trigonal Ti₄Ta₃Hg₂B₁₂ (space group P3̄m1), (0001) slab; the study of adsorption in HSE06+D4 (starting from r2SCAN's structures); adsorption energy ΔE_O calculated with HSE06+D4 2.42 eV
triclinic Sc₆Zr₂Ta₂C₉ (space group P1̄); r²SCAN; calculated density 6.19 g/cm^3; energy relative to the most stable decomposition products 32 meV per atom; atomization energy per atom 7.07 eV per atom; total DOS at the Fermi energy 0.25 per eV per atom
monoclinic TiRe₂FeAl₂ (space group C2/m), (101) slab; r²SCAN; surface energy σ 2.48 J/m^2
tetragonal KTi₆Ru₆Al₂Bi₂ (space group P4̄m2), temperature: 1200; PET-MAD; CTE anisotropy Δα (max − min over a, b and c) between 300 K and 1200 K, from MD using a universal MLIP 23.5 ×10⁻⁶ K⁻¹
AsS3 (space group I213); r2SCAN+rVV10; calculated density 2.83 g/cm^3; energy relative to the most stable decomposition products 58 meV per atom; atomization energy per atom 3.12 eV per atom
tetragonal Li₃₁MnO₈SeCl₁₅ (space group P4mm); harmonic phonons (r2SCAN, with PBEsol+U's Born charges); r2SCAN-calculated lowest optical vibrational frequency at Γ (minus sign for imaginary modes) -47 cm^-1; highest optical phonon frequency at the Gamma point calculated with r2SCAN without LO/TO splitting 657 cm^-1; lowest r2SCAN vibrational frequency among modes that double the unit cell (negative for an imaginary mode) -47 cm^-1; most negative vibrational frequency with the r2SCAN meta-GGA (0 if all frequencies are real) -47 cm^-1; highest lattice vibrational frequency from the r2SCAN meta-GGA 657 cm^-1
hexagonal TaSi₄N₇ (space group P6₃mc); HSE06; formation energy -1.01 eV per atom
beta-MoB (space group Cmcm); r²SCAN; theoretical band-gap energy 0.00 eV; vs experiment: band gap = 0 eV (β, metallic, no gap)